First-principles data

Task: estimate the r2SCAN meta-GGA result for CaIn2S4 [Imma].
Answer: formation energy -1.21 eV per atom

Q: What does r2SCAN+rVV10 give for MgCd24Be7Se32 [P-43m]?
A: The formation energy is -0.76 eV per atom.

Q: What does r2SCAN meta-GGA give for Ni5(PO4)4 [P-1]?
A: The formation energy is -1.81 eV per atom.

Task: estimate the r2SCAN meta-GGA result for Ta4WMn [P4/mmm].
Answer: formation energy -0.06 eV per atom